Within r²SCAN, Si8C7Ge (Pm) (+1.5% uniaxial strain along [001]) is found to have an average DOS within approximately ±0.4 eV of the Fermi level of 0.076 states/eV per atom. TiTaNbC<sub>3</sub> (P-3m1, trigonal) (P-3m1 ordered phase, 33% dissimilar pairs) was studied in revTPSS, where its average DOS within approximately ±0.4 eV of the Fermi level equals 0.309 states/eV per atom.